We ran transition-state theory on optB88-vdW//r²SCAN+rVV10 on the reaction O-H* + Ru(EtCp)(NC4H4) → O-Ru(EtCp)* + pyrrole (Ru(EtCp)(NC4H4) = (ethylcyclopentadienyl)(pyrrolyl)ruthenium) at a full inhibitor layer of acetic acid (bound by AcOH + OH* → C2H3O2* + H2O; 3.4 per nm²) on non-crystalline SiO2 with 4.1 surface OH groups per square nanometer (1.45 nm² cell, gas at 10 Pa) (remark: not checked against measurements; from a constrained structure, not a true saddle; one patch of a glass that a learned potential made; the separated products may be too high; the slab has a lower form; with estimated vibrations) and found that its log10 of the net rate per site in s⁻¹ at 150 °C, for this reaction in the absence of competing ones is -18.4, its log10 of the net rate per site in s⁻¹ at 250 °C, for this reaction in the absence of competing ones is -15.3 and its log10 of the net rate per site in s⁻¹ at 350 °C, for this reaction in the absence of competing ones is -13.2.